Q: What does r2SCAN0 give for SrSiVBiO8 (P3) (remark: doubtful: it includes the strain energy of another functional's geometry)?
A: The mixing enthalpy with respect to P-3 SrSiV2O8 and P-3 SrSiBi2O8 is 34.39 meV/atom.